First-principles data

Within PBE0-D3(BJ), the gas-phase reaction Si(NHEt)(OMe)3 → Si(OMe)3 + NHEt (remark: not checked against measurements) is found to have an enthalpy of bond dissociation at 298 K of 433.7 kJ/mol and a reaction entropy at a temperature of 298 K and a pressure of 1 bar of 190 J/(mol K).